Simulation summary

BaAc2GeSe2 in Pmma
functional: r2SCAN+rVV10
volume: 34 Å³/atom

tetragonal Tc9Al8Ge10 in No. 107
functional: r2SCAN
shear modulus: 139 GPa
Young's modulus: 335 GPa

Tm2Ni3Si5 in Ibam
functional: r2SCAN
remark: 4f moments left out
net magnetic moment: 0.0 μB/atom

hexagonal MoO3 in No. 176
functional: r2SCAN+U
density: 3.89 g/cm³
measured: MoO3 (orthorhombic, Pnma): density = 4.69 g/cm³